BaPd2SbBi (space group Pmm2) / SevenNet-0 (machine-learned potential) / lowest optical-branch frequency at the BZ center (negative for an imaginary mode) -35.09 cm^-1
trigonal In2CS (space group #156), Ti(In) center (4-fold site), +1% biaxial strain in the (0001) plane (indexed on the ordered cell), 1 in 18 / SevenNet-0 (machine-learned potential) / substitution energy -2.0 eV
rhombohedral ordered Cd0.5Zn0.5S (11-20) surface (space group #160), d_slab = 11.8 Å / DFT (PBEsol) / specific surface energy 0.4 J/m²
monoclinic MgCaO4 (001) surface (space group #14), d_slab = 10.3 Å / DFT (PBE) (remark: doubtful: it includes the strain energy of another functional's geometry) / specific surface energy 0.6 J/m²